1. bare Ru(0001) surface, surface Ru atom (bonded to H and 9 Ru; level with the adsorbate-free surface's top heavy atom; one of 2 alike) beside intact adsorbed Mo(NMe2)4, coverage 0.99 × 10¹⁴ cm⁻²: r2SCAN ΔSCF on r2SCAN+rVV10 geometries (remark: its lab check passed, but had no case like this) binding energy Eb of the ruthenium 3d5/2 level with respect to the Fermi energy after calibration to one experimental line 279.66 eV, Ru 3d5/2 CLS relative to the substrate component -0.34 eV, Ru 3d5/2 BE shift from the substrate line (initial-state part only) -0.31 eV, final-state term of ΔEB(Ru 3d5/2) relative to the substrate peak -0.03 eV